{"compound": "rutile germanium dioxide", "space_group": "P42/mnm", "system": "(001) surface, 4.3 Å film", "method": "LDA", "γ_surf [J/m²]": 2.73}
{"compound": "Hf4C2N", "space_group": "F222", "method": "PET-OMat-S (machine-learned potential)", "atomic volume [A^3/atom]": 13.9}
{"compound": "AlZnMn2", "space_group": "P4/mmm", "method": "PBE", "a-axis lattice constant [angstrom]": 2.739, "length of lattice vector c [angstrom]": 7.103, "mass density [g/cc]": 6.301, "average nearest-neighbor distance ⟨dNN⟩ [angstrom]": 2.624, "smallest interatomic separation [angstrom]": 2.620}
{"compound": "LaAgOS (lanthanum silver oxysulfide)", "space_group": "P4/nmm", "system": "(100) surface, 4.1 Å film", "method": "PBE", "conduction band minimum below the vacuum level [eV]": 3.35}
{"compound": "Cu2Sb-type manganese aluminum germanide", "system": "(001) surface, 11.7 Å film", "method": "PBE", "DOS near EF (about ±0.2 eV) [states/eV per atom]": 0.457, "spin polarisation of the electronic states near the Fermi level [%]": 17.80, "largest local spin magnetic moment μ_spin [Bohr magnetons]": 2.078}
{"compound": "Sn3Pb4S2Se5", "space_group": "C2", "system": "Al on the Sn site (next to 6 Se), 1 in 6", "method": "SevenNet-l3i5 (machine-learned potential)", "energy of substitution [eV]": -0.25}
{"compound": "MgMnMo2N4", "space_group": "P-3m1", "system": "Cd substituting for Mg, 1 in 4", "method": "AM05", "DOS near EF (about ±0.4 eV) [states/eV per atom]": 0.303, "spin polarisation of the electronic states near the Fermi level [%]": 1.70, "net spin magnetisation per cell [Bohr magnetons]": 7.629, "largest local spin magnetic moment μ_spin [Bohr magnetons]": 1.875}
{"compound": "CuO (cupric oxide)", "space_group": "P63mc", "method": "AM05", "DOS near EF (about ±0.4 eV) [states/eV per atom]": 1.114}